First-principles data

formula	system	theory	remark	⁴⁷Ti principal hyperfine coupling constant (smallest in magnitude) [MHz]	intermediate-magnitude principal value of the ⁴⁷Ti hyperfine tensor [MHz]	principal value of A(⁴⁷Ti) with the largest magnitude [MHz]	core correction A_1c to the isotropic ⁴⁷Ti HFCC [MHz]
rutile TiO2	Ti monovacancy (V_{Ti}), charge -3, spin 1/2, about C1 symmetry, nucleus: Ti with 6 O at 1.87 to 2.03 Å, 1.99 Å from the atom with the most spin	hybrid DFT (HSE06)	this charge is never the stable one	3.33	3.75	4.08	-1.68